Computed values

crystal & system & method & remark & result \\
\hline
O vacancy with added H and F near the interface of Si4O5N2 on Si(001) & distance from interface 1 into the amorphous Si$_{4}$O$_{5}$N$_{2}$: 0.3 Å & HISS & one site in one model; one charge is only metastable; its depth differs with its charge; the same calculation in HSE06 missed its lab check & E(+2/+1) − E$_{V}$, with E$_{V}$ of Si -0.21 eV; E(+2/0) − E$_{V}$, with E$_{V}$ of Si -0.66 eV; E(+1/0) − E$_{V}$, with E$_{V}$ of Si -1.11 eV \\
P on Si's site with added H near the interface of HfO2/SiO2 on Si(001) & 3.1 Å beneath the top (001) surface of Si in contact with SiO$_{2}$, interface 1 & HISS & one site in one model; the passivant doesn't stay bonded at the defect; the same calculation in HSE06 missed its lab check & E(+2/0) − E$_{V}$, with E$_{V}$ of Si 0.30 eV \\